Calculated properties

Rh₂Ni₃ in Immm, orthorhombic by DFT-HSE06 -> calculated bandgap energy 0.0 eV
ZrSnS₄(110) slab in Imma, orthorhombic, 10.3 Å film by optB88-vdW -> calculated minimum vertical band gap 0.922 eV